- a-Y₂Si₂O₇, one Ar atom, energetically preferred site in one glass model, centered 2.44 Å from the nearest atom of the unperturbed network, closest approach Ar–O at 2.68 Å, guest at rest: r2SCAN+rVV10 (remark: a learned potential made the glass) highest harmonic normal-mode frequency of the gas species with the glass network fixed 220 cm^-1, 2nd highest guest harmonic frequency in the frozen-host approximation 160 cm^-1, 3rd highest harmonic eigenfrequency of the guest with the glass immobilised 110 cm^-1
- a-GeO₂, one NH3 molecule, energetically preferred site in one glass model, centered 2.49 Å from the nearest atom of the unperturbed network, closest approach H–O at 1.98 Å, guest at rest: r2SCAN+rVV10 (remark: a learned potential made the glass) 7th highest harmonic normal-mode frequency of the gas species with the glass network fixed 790 cm^-1, 8th highest harmonic normal-mode frequency of the gas species with the glass network fixed 720 cm^-1, 9th highest harmonic normal-mode frequency of the gas species with the glass network fixed 380 cm^-1, 10th highest harmonic normal-mode frequency of the gas species with the glass network fixed 280 cm^-1, 11th highest harmonic normal-mode frequency of the gas species with the glass network fixed 190 cm^-1